Calculated properties

| formula | space group | case | method | remark | result |
|---|---|---|---|---|---|
| Li$_3$In$_2$ | R$\bar{3}$m, rhombohedral | (10$\bar{1}$1) slab, 7.8 Å slab | DFT-r2SCAN | - | density of electronic states g(E) within roughly 0.2 eV on either side of the Fermi level 0.390 states/eV per atom |
| Y$_2$FePt$_3$Ge$_4$ | P$\bar{4}$m2, tetragonal | - | HSE12s | - | density of electronic states g(E) within roughly 0.4 eV on either side of the Fermi level 0.344 states/eV per atom |
| ScTiCu4Al2 | P4/mmm | - | DFT-PBEsol | - | density of electronic states g(E) within roughly 0.4 eV on either side of the Fermi level 0.323 states/eV per atom |
| Zn$_2$Sn$_2$P$_3$As | C2, monoclinic | - | DFT-PBEsol | - | polycrystalline shear modulus in the Voigt-Reuss-Hill approximation 38.60 GPa; Young's modulus E in the Hill approximation 97.80 GPa; Poisson's ratio from the Hill-averaged bulk and shear moduli 0.267 |
| V$_5$Se$_4$ | I4/m, tetragonal | (110) slab, 13.0 Å slab | DFT-HSE06 | - | density of electronic states g(E) within roughly 0.2 eV on either side of the Fermi level 0.386 states/eV per atom |
| YSc$_5$P$_6$ | C2/m, monoclinic | (010) slab, 11.3 Å slab | N12 | - | theoretical E$_g$ 0.00 eV |
| HfSn$_3$O$_8$ | Cm, monoclinic | Nb$_{Sn}$ center (site 1 of 3), substituted fraction x = 1/9 | DFT-HSE06 | doubtful: a missing or small moment may come from starting with too little spin, or none | ΔE$_{sub}$ -1.93 eV |
| Fe$_5$Co$_6$Al | Immm, orthorhombic | (001) slab, 17.9 Å slab | HSEsol | - | workfunction 4.98 eV |
| Co$_2$AlSi$_2$ | P$\bar{3}$m1, trigonal | Mo$_{Co}$ center, substituted fraction x = 1/12 | DFT (LDA) | - | density of electronic states g(E) within roughly 0.4 eV on either side of the Fermi level 0.414 states/eV per atom |
| TaNb7P8 | Amm2 | neutral Nb vacancy (site 3 of 5), 32-atom cell, from the pure elements | DFT-r2SCAN | - | formation energy E$_f$ 4.70 eV |
| CsRb$_4$Br$_5$ | Immm, orthorhombic | (001) slab, 12.2 Å slab | DFT-HSE06 | - | E$_{vac}$ − E$_{VBM}$ 6.14 eV |
| MnAu3 | - | (100) film, about 8 Å thick, with Cu for the outermost Au | DFT-HSE06 | - | net magnetic moment μ 1.14 μ_B/atom |